Calculated properties

Within optB88-vdW//r2SCAN+rVV10, the reaction O-H* + hexyne → O-(hexyne·H)* (hexyne = 3-hexyne) on methylated a-SiO2 representing SiOCH, with surface densities of 2.8 nm⁻² for Si-CH3 and 1.4 nm⁻² for OH (1.45 nm² supercell) (remark: not checked against measurements; one patch of a glass that a learned potential made; the slab may have a lower form) is found to have a ΔE_rxn (separated reactants → adsorbed products) of -1.77 eV. Within LAK + Landauer transport, P at the Σ11 (113)[1-10] symmetric tilt grain boundary in fcc Ir (substituting for Ir, 2.72 solute atoms per nm²) (remark: the same calculation in r2SCAN missed its lab check on pure metals' clean boundaries; the solute changed the boundary's structure; may not be converged) is found to have an impurity-induced excess boundary resistance (resistance × area) of 0.194 fΩ m², an AR of 0.492 fΩ m², an average electron reflection coefficient of 49.7 % and a Landauer conductance per unit area of 1.009 ×10¹⁵ S/m².